Sb4V (C2/c) was studied in rMS-RPBEl (remark: doubtful: it relaxed to a cell whose proportions differ from the given one's by over 8%), where its average volume per atom equals 28.7 Å3/atom.

CdGa2Se2Te2 (C2) was studied in DFT (PBEsol), where its E_f equals -0.45 eV/atom.